[optB88-vdW//rev-vdW-DF2] BHOC(CF3)(CHC(CF3)(O)) adsorbed on Ir(100) (remark: the same calculation in rev-vdW-DF2 missed its lab check): ΔE_form against gas-phase BH3, H2O, CH4, HF and H2 = 5.40 eV
[r2SCAN+rVV10//rev-vdW-DF2] Ni(PF3)2 on Al-terminated NiAl(100) (remark: the same calculation in rev-vdW-DF2 missed its lab check): formation energy taking Ni(s), HF(g), PH3(g) and H2(g) as the reference states = -6.57 eV
[r2SCAN+rVV10//rev-vdW-DF2] cyclo[C(CHCH2)CHCHCHCH] adsorbed on Ru/Si-terminated CsCl-type RuSi(110) precovered with 14.4 Si per nm², 0.97 nm² cell (remark: the same calculation in rev-vdW-DF2 missed its lab check on clean surfaces; the surface itself rearranges; the layer rearranges into a higher form than its reference, and a lower one may exist): E_f (vs. CH4(g), H2(g)) = 8.27 eV, weakening of adsorption relative to the clean surface (positive if weaker) = 0.33 eV
[r2SCAN] H_i near SiO2 on polar-face 4H-SiC (model 3), 2.0 Å into the amorphous SiO2 from interface 2, the C face, (000-1), of 4H-SiC against SiO2, bonded to 1 C at charge +1, bonded to 1 C at charge -1, Fermi level at the VBM of 4H-SiC, against H2 molecules (remark: one site in one model; includes a wider rearrangement of the stack; its depth differs with its charge; not checked against measurements): formation energy (q = -1) = 0.84 eV
[HSE06] V_O in a-In-Si-O (In:Si = 14:1), mean over 5 sites with 3 In around the O site, Fermi level at the conduction band minimum, against ½O2 (remark: a learned potential made the glass; not checked against measurements; some of its traps are shallow in r2SCAN, and may ionise in a larger cell): defect formation energy, q = 0 = 2.86 eV
[HISS] Hf substituting for In near the a-HfO2/a-In3GaZn2O8 interface, 0.8 Å into the amorphous In3GaZn2O8 from interface 2, at a site bonded to 6 O, Fermi level at the VBM of amorphous In3GaZn2O8, against hcp Hf and tetragonal In (remark: one site in one model; a hybrid's energy for a metal is a doubtful reference; not checked against measurements): formation energy (q = +1) = -8.69 eV
[HSE06] O interstitial close to the SiO2/Si(001) interface, 1.5% biaxially compressed, 0.1 Å into the Si from interface 1, bonded to 2 Si at charge 0, bonded to 2 Si at charge -2, Fermi level at the VBM of Si, against O2 molecules (remark: one site in one model; its rebonding leaves an atom further out short of a bond; not checked against measurements): formation energy (q = -1) = -0.25 eV, formation energy (q = -2) = 0.68 eV
[PBEsol on r2SCAN geometries] cubic AlMo3 [Pm-3n], neutral vacancy on the Mo sublattice (remark: not checked against measurements): formation energy referenced to bulk Mo = 3.35 eV
[DD-PBE0] H at an interstitial site in amorphous In-Mg-Zn oxide (In:Mg:Zn = 3:1:2 at. ratio), mean over sites, Fermi level at the conduction band minimum, against ½H2 (remark: a learned potential made the glass; not checked against measurements; some of its traps are shallow in r2SCAN, and may ionise in a larger cell): defect formation energy, q = -1 = 0.24 eV
[HSE06] H_i in the interfacial region of GeO2 on Ge(001), 5.0 Å into the amorphous GeO2 from interface 1, bonded to 1 O at charge +1, bonded to 1 O at charge -1, Fermi level at the VBM of Ge, against H2 molecules (remark: one site in one model; its depth differs with its charge; not checked against measurements): formation energy (q = +1) = -0.03 eV
[r2SCAN+rVV10//rev-vdW-DF2] atomic H on mixed-terminated (Al/Rh) RhAl(110) pre-dosed with 11.9 H per nm², 1.01 nm² cell (remark: the same calculation in rev-vdW-DF2 missed its lab check on clean surfaces): formation energy w.r.t. H2 gas = -0.24 eV, weakening of adsorption relative to the clean surface (positive if weaker) = 0.36 eV
[rev-vdW-DF2] SiH2I on Si-terminated NiSi2(111) with 1.7 preadsorbed PF3 per nm², 1.15 nm² cell (remark: this method missed its lab check on clean surfaces; an adsorbed state may be short-lived): formation energy (gas-phase references: SiH4, HI, H2) = -1.69 eV, weakening of adsorption relative to the clean surface (positive if weaker) = -0.13 eV
[HISS] H_i near the SiO2/Si0.5Ge0.5(001) interface, Si0.5Ge0.5 coherently strained to Si, 0.9 Å into the amorphous SiO2 from interface 2, bonded to 1 O at charge +1, bonded to 1 Si at charge -1, Fermi level at the VBM of Si0.5Ge0.5, against H2 molecules (remark: one site in one model; not checked against measurements): formation energy (q = +1) = 0.90 eV, formation energy (q = -1) = 1.99 eV
[rev-vdW-DF2] cyclo[C(CHCH)CHCHCHCH] adsorbed on Al-terminated Ni2Al3(10-11) (remark: this method missed its lab check): E_f (vs. CH4(g), H2(g)) = 6.48 eV
[r2SCAN] interstitial O near the interface of monoclinic HfO2(001) on amorphous SiO2, 5.5 Å into the amorphous SiO2 from interface 1, bonded to 1 O at charge +2, bonded to 2 Si at charge -2, Fermi level at the VBM of monoclinic HfO2, against O2 molecules (remark: one site in one model; includes a wider rearrangement of the stack; the defect moves or rebonds away from this site; its depth differs with its charge; not checked against measurements): formation energy (q = +2) = -1.41 eV
[r2SCAN] HfSiO4/Si(001) interface with a nearby oxygen vacancy, 2.9 Å into the amorphous HfSiO4 from interface 2, the lower (001) face of Si against HfSiO4, at a site bonded to 3 Hf, Fermi level at the VBM of Si, against O2 molecules (remark: one site in one model; includes a wider rearrangement of the stack; not converged with the cell's size; not checked against measurements): formation energy (q = 0) = 5.18 eV
[HISS] N on O's site near the interface of Al2O3 on Al0.25Ga0.75N(0001), 4.7 Å into the amorphous Al2O3 from interface 1, the Ga face, (0001), of Al0.25Ga0.75N against Al2O3, at a site bonded to 3 Al, Fermi level at the VBM of Al0.25Ga0.75N, against N2 molecules and O2 molecules (remark: one site in one model; includes a wider rearrangement of the stack; not checked against measurements): formation energy (q = +3) = 2.73 eV, formation energy (q = +2) = 2.44 eV, formation energy (q = +1) = 4.42 eV
[HSE06] Cu on Si's site near the interface of pseudomorphic Si0.75Ge0.25 on Si(001), 2.0 Å into the Si from interface 1, at a site bonded to 4 Si, Fermi level at the VBM of Si0.75Ge0.25, against fcc Cu and Si (remark: one site in one model; a hybrid's energy for a metal is a doubtful reference; not checked against measurements): formation energy (q = +1) = 2.80 eV, formation energy (q = 0) = 2.70 eV, formation energy (q = -1) = 2.94 eV, formation energy (q = -2) = 3.62 eV, formation energy (q = -3) = 4.70 eV
[optB88-vdW//rev-vdW-DF2] atomic H adsorbed on Si-terminated MnP-type RhSi(011) (axes b < a < c) precovered with 10.1 Si per nm², 1.58 nm² cell (remark: the same calculation in rev-vdW-DF2 missed its lab check on clean surfaces; the surface itself rearranges; the search may have missed a lower arrangement of the layer): formation energy w.r.t. H2 gas = -0.57 eV, weakening of adsorption relative to the clean surface (positive if weaker) = -0.25 eV
[r2SCAN] In substituting for Si near the a-SiO2/a-InGaZnO4 interface, 5.8 Å into the amorphous SiO2 from interface 2, at a site bonded to 4 O, Fermi level at the VBM of amorphous InGaZnO4, against tetragonal In and Si (remark: one site in one model; not checked against measurements): formation energy (q = 0) = 7.41 eV, formation energy (q = -1) = 7.64 eV
[HISS] interstitial-type O defect near the boundary of non-crystalline HfO2 on non-crystalline InGaZnO4, 0.8 Å into the amorphous InGaZnO4 from interface 2, bonded to 1 Hf + 1 In + 1 O at charge +1, bonded to 1 Ga + 2 Hf at charge -2, Fermi level at the VBM of amorphous InGaZnO4, against O2 molecules (remark: one site in one model; includes a wider rearrangement of the stack; not converged with the cell's size; not checked against measurements): formation energy (q = -2) = 6.56 eV
[HSE06] H_i near HfO2/In-terminated InAs(001), 1.8 Å into the InAs from interface 1, the upper cation-terminated (001) face of InAs against HfO2, bonded to 1 O at charge +1, bonded to 1 In at charge -1, Fermi level at the VBM of InAs, against H2 molecules (remark: one site in one model; not checked against measurements): formation energy (q = 0) = 1.45 eV, formation energy (q = -1) = 1.82 eV
[optB88-vdW//rev-vdW-DF2] CH3C(O)2CHC(CH)O adsorbed on Rh(100) (remark: the same calculation in rev-vdW-DF2 missed its lab check): formation energy (gas-phase references: CH4, H2O, H2) = 5.20 eV
[r2SCAN] interstitial-type H defect near the boundary of non-crystalline HfO2 on non-crystalline Al2O3, 1.1 Å into the amorphous Al2O3 from interface 1, bonded to 1 O at charge +1, bonded to 1 Al + 1 Hf at charge -1, Fermi level at the VBM of amorphous HfO2, against H2 molecules (remark: one site in one model; not checked against measurements): formation energy (q = 0) = 2.21 eV, formation energy (q = -1) = 3.54 eV
[r2SCAN] N vacancy near the SiO2/Si3N4 interface, 1.1 Å into the amorphous SiO2 from interface 1, at a site bonded to 3 Si, Fermi level at the VBM of amorphous Si3N4, against N2 molecules (remark: one site in one model; the defect moves or rebonds away from this site; its rebonding leaves an atom further out short of a bond; not converged with the cell's size; not checked against measurements): formation energy (q = 0) = 2.69 eV
[HSE06] interstitial O near the interface of amorphous Al2O3 on β-Ga2O3(-201), 0.7 Å into the β-Ga2O3 from interface 1, bonded to 3 Ga at charge +1, bonded to 3 Ga at charge -2, Fermi level at the VBM of β-Ga2O3, against O2 molecules (remark: one site in one model; its depth differs with its charge; not checked against measurements): formation energy (q = -1) = 5.79 eV
[r2SCAN+rVV10//rev-vdW-DF2] Ta(N(CH3)2)2 adsorbed on Al-terminated Al3Ta(110) precovered with 17.2 Al per nm², 1.4 nm² cell (remark: the same calculation in rev-vdW-DF2 missed its lab check on clean surfaces): formation energy taking Ta(s), CH4(g), NH3(g) and H2(g) as the reference states = 3.40 eV, weakening of adsorption relative to the clean surface (positive if weaker) = 0.26 eV
[r2SCAN+rVV10//rev-vdW-DF2] adsorbed CH3CH(CH3)NCHCNC(CH3)CH3 on Co/Si-terminated CoSi2(110) (remark: the same calculation in rev-vdW-DF2 missed its lab check): formation energy (gas-phase references: CH4, NH3, H2) = 7.12 eV
[rev-vdW-DF2] adsorbed CHC(O)CHCC on Al/Ru-terminated RuAl(110) (remark: this method missed its lab check): formation energy (gas-phase references: CH4, H2O, H2) = 6.00 eV
[RPBE//rev-vdW-DF2] cyclo[CCCHCHCH] adsorbed on Si/Ti-terminated Ti5Si3(0001) (remark: the same calculation in rev-vdW-DF2 missed its lab check; the program warned about an electronic state): E_f (vs. CH4(g), H2(g)) = 5.67 eV
[optB88-vdW//rev-vdW-DF2] SiH2I/Si-covered δ-Ni2Si(100) (b < a < c, Ni-terminated, 13.4 Si/nm²), 1.05 nm² cell (remark: the same calculation in rev-vdW-DF2 missed its lab check on clean surfaces; the surface itself rearranges): formation energy (gas-phase references: SiH4, HI, H2) = -1.88 eV
[optB88-vdW//rev-vdW-DF2] atomic Ir adsorbed on Al/Ir-terminated IrAl(110) precovered with 3.9 I per nm², 1.02 nm² cell (remark: the same calculation in rev-vdW-DF2 missed its lab check on clean surfaces): E_form relative to bulk Ir = 1.26 eV, weakening of adsorption relative to the clean surface (positive if weaker) = -0.29 eV